{"compound": "WMoRhAl9", "space_group": "P312", "method": "PBEsol", "remark": "without LO-TO splitting", "ω_max(Γ) [cm⁻¹]": 384}
{"compound": "CuRu4Nb3", "space_group": "I4/mmm", "system": "under biaxial strain of -3.6% in the (001) plane", "method": "PBEsol", "remark": "without LO-TO splitting", "ω_max(Γ) [cm⁻¹]": 280}